Computed values

Task: estimate the HSE06 on r²SCAN+rVV10 geometries result for a monolayer of NbOI₂-type NbOFCl (Cl and F on alternate bridges, with the metals paired across Cl) (in a form with no polar shift, on the polar form's lattice) (remark: not checked against measurements).
Answer: energy relative to the polar form 55.63 meV per 8-atom cell